DFT results

At the r2SCAN+U level, NiNb2Te2O10 in P-1, no. 2 shows a field gradient Vzz (Ni) of 5.09 ×10²¹ V/m², a field gradient's asymmetry (Ni) of 0.39, a quadrupole coupling size (Ni) of 19.9 MHz, a highest NQR line (Ni) of 10.2 MHz, a field gradient Vzz (Nb) of -7.92 ×10²¹ V/m² and a field gradient's asymmetry (Nb) of 0.72.
At the r2SCAN+U level, Tl2BaFe3F12 in C2/m, no. 12 shows a formation energy of -2.8 eV/atom.
According to r2SCAN meta-GGA, Co2Ga3 in P-3m1, no. 164 has a volume of 13 Å³/atom.
At the r2SCAN meta-GGA level, Fe5CoIr6 in C2/m, no. 12 shows a sizes of spin moments (with spin-orbit coupling, Fe) of 3.15 μB, a sizes of spin moments (with spin-orbit coupling, Co) of 2.28 μB and a net spin moment (with spin-orbit coupling) of 0.38 μB per formula unit.
At the r2SCAN meta-GGA level, Mg2Pt3Ga in R-3m, no. 166 shows an absorption of a small sphere in water (400 to 700 nm) of 17 μm²/μm³ and an absorption of a small sphere in water (700 to 1350 nm) of 3.4 μm²/μm³.
At the r2SCAN meta-GGA level, CaYIn4O8 in R3m, no. 160 shows an electrons per atom (filled shells, Y 4d) of 1.1, a band centre from the Fermi level (filled shells, Y 4d) of -5.88 eV, an electrons per atom (filled shells, In 5s) of 0.7, a band centre from the Fermi level (filled shells, In 5s) of -7.05 eV, an electrons per atom (filled shells, In 5p) of 0.7 and a band centre from the Fermi level (filled shells, In 5p) of -5.80 eV.
At the r2SCAN+U level, CaMn3O(PO4)3 in P21/m shows a hole mass (along b) of 2.4 m_e and a hole mass (along a) of 6.6 m_e.
At the r2SCAN meta-GGA level, ScZr2Al6 in P6/mmm, no. 191 shows an electrons per atom (filled shells, Sc 3d) of 2.0, a band centre from the Fermi level (filled shells, Sc 3d) of -1.98 eV, an electrons per atom (filled shells, Zr 4d) of 3.3, a band centre from the Fermi level (filled shells, Zr 4d) of -2.34 eV, an electrons per atom (filled shells, Al 3p) of 2.3 and a band centre from the Fermi level (filled shells, Al 3p) of -3.58 eV.
According to r2SCAN meta-GGA, LaCuAu3 in Cmcm, no. 63 has an interband ε2 (0.5 eV) of 74, an interband ε2 (0.75 eV) of 55, an interband ε2 (1 eV) of 39, an interband ε2 (1.25 eV) of 27, an interband ε2 (1.5 eV) of 19 and an interband ε2 (2 eV) of 14.
At the r2SCAN meta-GGA level, SrCa4Ag2 in P21/m, no. 11 shows a resistivity times mean free path along worst axis of 24.5 ×10⁻¹⁶ Ω m².
At the HSE06 hybrid DFT level, WO2IBr in Cc, no. 9 shows a calculated least direct gap of 1.03 eV, a calculated band gap with spin-orbit coupling of 0.84 eV and a calculated least direct gap with spin-orbit coupling of 0.84 eV.
According to r2SCAN meta-GGA, Ba2PdAg in P21/m, no. 11 has a colour CIELAB (L*) of 72, a colour CIELAB (a*) of -1, a colour CIELAB (b*) of 4 and a colour CIELAB (C*) of 4.
At the r2SCAN meta-GGA level, BaPd3Te2 in C2/m shows a unscreened plasma energy of free electrons of 2.83 eV, a least unscreened plasma energy over polarisations of 1.93 eV, a lowest plasmon of 11.69 eV, a sunlight absorbed by an opaque piece of 59 %, a daylight through a 10 nm film of 45 % and a width of hyperbolic range of 0.00 eV.
At the r2SCAN meta-GGA level, LaYZn2As2O2 in P4mm, no. 99 shows a r2SCAN gap without the coupling of 1.14 eV.
According to r2SCAN shifted to the HSE06 gap, rubidium hydrogen selenate in P1, no. 1 has an onset of direct absorption at 1 per μm of 6.51 eV, a calculated onset above band gap of 0.55 eV, an onset of direct absorption at 10 per μm of 7.08 eV, a direct absorption at 589 nm of 0.00 per μm and an efficiency of an ideal solar cell 0.5 μm thick by direct absorption of 0.0 %.
At the r2SCAN+rVV10 level, Cs2Pt3S4 in Fmmm, no. 69 shows a distance to the next valence band of 0.32 eV.
According to r2SCAN+rVV10, RbGaAl2Br8 in R-3, no. 148 has a mean Bader charge (Rb) of 0.88 e, a mean Bader charge (Ga) of 0.72 e, a mean Bader charge (Al) of 2.36 e and a mean Bader charge (Br) of -0.79 e.
According to r2SCAN+rVV10 shifted to the HSE06 gap, SrCd2Br6 in C2/m has an onset of direct absorption at 1 per μm of 3.96 eV, a calculated onset above band gap of 0.05 eV, an onset of direct absorption at 10 per μm of 4.67 eV, a direct absorption at 589 nm of 0.00 per μm and an efficiency of an ideal solar cell 0.5 μm thick by direct absorption of 0.0 %.
According to r2SCAN meta-GGA, Sc3TiNb3N8 in R-3m, no. 166 has a permittivity at 633 nm (ε1) of 4.3 and a permittivity at 633 nm (ε2) of 8.0.
At the r2SCAN meta-GGA level, LaMg4Pt2 in P42/mnm, no. 136 shows a unscreened plasma energy of free electrons of 4.21 eV, a least unscreened plasma energy over polarisations of 3.88 eV, a lowest plasmon of 11.14 eV, a plasmonic quality −ε1/ε2 at 633 nm of 0.45, a sunlight absorbed by an opaque piece of 35 % and a daylight through a 10 nm film of 28 %.
According to r2SCAN+rVV10, Y2TeSe2 in Immm, no. 71 has a bulk modulus of 44 GPa.
According to GW (G₀W₀@r2SCAN), β-magnesium pyrophosphate has a calculated least direct gap of 9.45 eV, a quasiparticle weight at valence top of 0.82 and a quasiparticle weight at conduction bottom of 0.87.
According to r2SCAN meta-GGA, ordered Pd3Te0.5Se0.5 in Amm2, no. 38 has a reflectance (450 nm) of 52 %, a reflectance (550 nm) of 51 %, a reflectance (633 nm) of 55 % and a reflectance (650 nm) of 56 %.
According to r2SCAN meta-GGA, BaCaZnSn in F-43m, no. 216 has a shear modulus of 20.9 GPa, a Young's modulus of 51.4 GPa, a Poisson ratio of 0.23, a density of 4.71 g/cm³, a hydrostatic bulk modulus of 31.5 GPa and a universal anisotropy index of 0.01.
At the r2SCAN meta-GGA level, Sc6Sb3AsSe2 in C2/m, no. 12 shows a field gradient Vzz (As) of -0.84 ×10²¹ V/m², a field gradient's asymmetry (As) of 0.09, a quadrupole coupling size (As) of 6.33 MHz, a highest NQR line (As) of 3.17 MHz, a field gradient Vzz (Se) of -2.11 ×10²¹ V/m² and a field gradient's asymmetry (Se) of 0.02.
At the r2SCAN shifted to the HSE06 gap level, NaPrS2 in R-3m, no. 166 (remark: 4f levels left out) shows an onset of direct absorption at 1 per μm of 3.66 eV, a calculated onset above band gap of 0.62 eV, an onset of direct absorption at 10 per μm of 3.72 eV, a direct absorption at 589 nm of 0.00 per μm and an efficiency of an ideal solar cell 0.5 μm thick by direct absorption of 0.5 %.
According to r2SCAN meta-GGA, NiRu2Rh2 in C2/c, no. 15 has a net magnetic moment of 0.2 μB/atom.
According to r2SCAN meta-GGA, Ti3PtAl2N in Fd-3m, no. 227 has a states at the Fermi level of 0.38 per eV per atom.
At the r2SCAN meta-GGA level, La4Al2O9 in P21/c shows an electron density of states mass of 0.62 m_e, an effective density of conduction states at 300 K of 1.2e+19 per cm³, a distance to the next conduction band of 0.49 eV, a hole mass of 9.1 m_e, a hole density of states mass of 11 m_e and an effective density of valence states at 300 K of 9.5e+20 per cm³.
At the r2SCAN+rVV10 level, Ba2HBr2F in P-4m2, no. 115 shows an electron mass (in the ab plane) of 0.45 m_e and an electron mass (along c) of 1.0 m_e.
According to HSE06 hybrid DFT, LaAuTe2 in Pm, no. 6 has a calculated least direct gap of 0.87 eV, a calculated band gap with spin-orbit coupling of 0.46 eV and a calculated least direct gap with spin-orbit coupling of 0.71 eV.
According to r2SCAN meta-GGA, ScCo2Si4 in Pnma, no. 62 has a colour CIELAB (L*) of 76, a colour CIELAB (a*) of -1, a colour CIELAB (b*) of 0.00 and a colour CIELAB (C*) of 1.